Simulation summary

MgYCu$_{2}$ in P6$_{3}$/mmc, no. 194 was studied in SG4, where its density of states within about 0.2 eV of the Fermi level equals 0.756 states/eV per atom. Within optB88-vdW, Ca$_{2}$Sb in P4/nmm, no. 129 (fixed Y$_{2}$Sb cell) is found to have a density of states within about 0.2 eV of the Fermi level of 1.142 states/eV per atom. V$_{2}$Sn in I4/mmm, no. 139 was studied in r²SCAN+SOC, where its density of states within about 0.2 eV of the Fermi level equals 0.637 states/eV per atom and its mean Fermi velocity equals 3.332 10⁵ m/s. CdSnTe$_{2}$ in R$\bar{3}$m, no. 166 was studied in rSCAN, where its density of states within about 0.2 eV of the Fermi level equals 0.215 states/eV per atom and its mean Fermi velocity equals 5.613 10⁵ m/s. VRh in Cmmm, no. 65 ((100) biaxial strain, ε = +3%) was studied in r2SCAN, where its density of states within about 0.2 eV of the Fermi level equals 0.517 states/eV per atom, its mean Fermi velocity equals 3.136 10⁵ m/s, its energy relative to the unstrained cell equals 26.32 meV/atom and its mean in-plane stress, positive in tension equals 10.24 GPa. Within HSE06, YAu$_{2}$Ge$_{2}$ in I4/mmm, no. 139 is found to have a density of states within about 0.2 eV of the Fermi level of 0.178 states/eV per atom. ordered CdS$_{0.75}$Se$_{0.25}$ in I4/mmm, no. 139 (uniaxially strained by +2% along [100], zero transverse strain) was studied in LDA, where its density of states within about 0.2 eV of the Fermi level equals 0.235 states/eV per atom. Within LDA+SOC, LuZn in Pm-3m (on the lattice of ZrZn) is found to have a density of states within about 0.2 eV of the Fermi level of 1.027 states/eV per atom and a mean Fermi velocity of 2.895 10⁵ m/s.